Simulation summary

crystal & system & theory & ¹³C isotropic hyperfine parameter a_iso [MHz] & axial component b of the carbon-13 hyperfine tensor (A∥ = a + 2b) [MHz] & net spin within the atom's Voronoi cell [electrons] & atomic s spin population ρs (PAW sphere) [electrons] & atomic p spin population ρp (PAW sphere) [electrons] \\
\hline
zinc blende silicon carbide & Si-on-C antisite defect, 3C polytype, charge +1, spin 1/2, about Cs symmetry, nucleus: C with 4 Si at 1.88 to 1.90 Å, 3.1 Å from the atom with the most spin, mean of 2 alike & HSE06 hybrid DFT & 7.35 & 5.17 & 0.047 & 0.002 & 0.028 \\